Calculated properties

| Formula | Case | Functional | Remark | Result |
|---|---|---|---|---|
| ZB GaAs | Cr atom occupying a Ga lattice site (Cr_Ga), total magnetic moment 2 μB for q = +1 and 3 μB for q = 0 | DFT-r2SCAN | may be a broken-symmetry spin state; such energies were too low in their lab check | vertical emission energy if radiative (electron capture at charge +1) 0.70 eV; vertical photoionization energy (hole release from charge +1) 0.26 eV |
| amorphous In-Ga mixed oxide with a molar In-to-Ga ratio of 1:1 | O atom (bonded to 3 Ga; 2.20 Å from the defect) at interstitial H (charge -1; as a hydroxyl; nearest metals In at 2.7 Å, In at 2.7 Å, Ga at 2.9 Å, In at 3.0 Å and In at 3.0 Å) | HSE06 on r2SCAN geometries | such values missed their lab check; a learned potential made the glass; metals trap two of the electrons, and in HSE06 such forms are almost never as stable as charge +1 | quadrupole coupling C_Q of ¹⁷O 4.40 MHz |
| (111) interface with fcc Cu below and fcc Rh above | listed from the bottom up, coherent, strained by up to 3.1%, close-packed rows parallel | DFT-r2SCAN | an idealized interface | interlayer spacing (between the lower Cu and the upper Rh) 2.15 Å; shortest Cu-Rh distance (between the lower Cu and the upper Rh) 2.63 Å |
| a-InGaZnO (In:Ga:Zn = 4:2:3) | In atom (bonded to 5 O at 2.04 to 2.19 Å), no defects, quench #2 | DFT-r2SCAN | such values missed their lab check, which had only other elements; a learned potential made the glass | quadrupole coupling C_Q of ¹¹⁵In 215 MHz; field-gradient asymmetry η 0.20 |
| aqueous protolysis reaction [In(NH3)2(H2O)4]³⁺ ⇄ [In(NH3)2(OH)(H2O)3]²⁺ + H⁺ | - | LC-ωPBE-D3(BJ)/SMD//B3LYP-D4 with no outer waters and a literature proton hydration energy | the same calculation in ωB97M-V/SMD missed its lab check; the method's mean absolute error on like measurements is 4.1 log units | pKa at 25 °C 2.7 |
| hydrogen interstitial close to the amorphous HfO2/amorphous In3GaZn2O8 interface | distance to interface 2 = 3.6 Å, in a-In3GaZn2O8, CN(O) = 1 at q = +1, CN(In) = 1 at q = -1 | DFT-r2SCAN | one site in one model; one charge is only metastable; the same calculation in HSE06 missed its lab check | transition level above valence band of amorphous In3GaZn2O8 (+1/-1) 2.43 eV |
| clean ruthenium (0001) surface | reaction tBuCOOH → O2CtBu* + H* (by O-H scission; tBuCOOH = pivalic acid), 1.01 nm² surface unit cell | optB88-vdW//r2SCAN+rVV10 | not checked against measurements | reaction energy (from the separated reactants to the adsorbed products, with the surface annealed) -2.11 eV |
| dissociation of adsorbed IrCl into adsorbed Ir and Cl on Ir(111) | - | harmonic transition-state theory on optB88-vdW//rev-vdW-DF2 | the same calculation in rev-vdW-DF2 missed its lab check on barriers | log10 of the forward rate constant in s⁻¹ (200 °C) 0.9; log10 of the forward rate constant in s⁻¹ (300 °C) 2.9; log10 of the forward rate constant in s⁻¹ (400 °C) 4.3; log10 of the backward rate constant in s⁻¹ (300 °C, per site at unit coverages) 11.3 |